DFT results

1. mercury(II) tellurite (HgTeO$_3$) (P$\bar{1}$): r2SCAN meta-GGA average electron effective mass 1.00 mₑ
2. Hg$_2$GeTe$_4$ (I$\bar{4}$): r2SCAN+rVV10 average electron effective mass 0.08 mₑ
3. CuP$_4$Se$_3$I (Cmce): r2SCAN+rVV10 average electron effective mass 1.50 mₑ
4. CsRu(PO$_4$)$_2$ (R$\bar{3}$): r2SCAN meta-GGA average electron effective mass 2.60 mₑ
5. La$_8$GaAl$_7$O$_{24}$ (Pm$\bar{3}$m): r2SCAN meta-GGA average electron effective mass 0.60 mₑ
6. Bi$_4$(P$_2$Se$_6$)$_3$ (P$\bar{1}$): r2SCAN+rVV10 average electron effective mass 1.10 mₑ
7. RhAsP (P2$_1$/c): r2SCAN meta-GGA average electron effective mass 1.60 mₑ
8. Na$_2$LiMnF$_6$ (P2$_1$/c): r2SCAN+U average electron effective mass 29.00 mₑ
9. LaAu$_3$Sc$_4$O$_{12}$ (Im$\bar{3}$): r2SCAN meta-GGA average electron effective mass 1.40 mₑ
10. ZrOSe (P4/nmm): r2SCAN meta-GGA average electron effective mass 0.44 mₑ
11. La$_2$YScS$_6$ (P2$_1$/c): r2SCAN meta-GGA average electron effective mass 1.50 mₑ
12. Rb$_3$TlPu$_2$Se$_6$ (C2/m): r2SCAN+rVV10 average electron effective mass 12.00 mₑ
13. LaCuO$_2$ (P6$_3$/mmc): r2SCAN meta-GGA average electron effective mass 0.93 mₑ
14. KV$_5$Se$_8$ (Cm): r2SCAN meta-GGA average electron effective mass 3.00 mₑ
15. Li$_3$TmSc$_2$Se$_6$ (C2/m): r2SCAN meta-GGA average electron effective mass 0.59 mₑ
16. Tl4SrZn3F12 (Im-3m): r2SCAN meta-GGA average electron effective mass 0.58 mₑ